Simulation summary

HISS predicts that monoclinic ordered Mg0.2Hg0.8S0.2Se0.2Te0.6 (space group No. 8) has a computed lowest direct bandgap of 0.587 eV and a directionally averaged hole effective mass (harmonic mean) of 0.321 m0.

DFT (PBEsol) predicts that ScHfZnSn (space group P4mm) has an E<sub>f</sub> of -0.33 eV per atom.

r²SCAN+D3(BJ) gives CdS (cadmium(II) sulfide) (space group C2) (remark: doubtful) a Γ-point frequency of the computational cell's topmost phonon branch of 285.4 cm^-1.

optB88-vdW gives Ag<sub>2</sub>PS<sub>3</sub> (silver hexathiohypodiphosphate) (space group Imm2) an E<sub>f</sub> of -0.21 eV per atom.